PBEsol run on Au2Pd6W (C2/m) finished: mean distance between the tungsten site and the 12 closest atoms = 2.753 Å